First-principles data

HSE06 predicts that Hf-site Cd in monoclinic HfO$_2$ (total magnetization (μB): 1 for q = -1, 0 for q = -2) (remark: one charge is never the lowest (negative U); the host also self-traps holes; such energies were too low in their lab check) has a vertical emission energy for radiative hole capture at charge state -2 of 0.18 eV and a vertical hole photoionization energy of the defect in charge state -1 of 2.40 eV.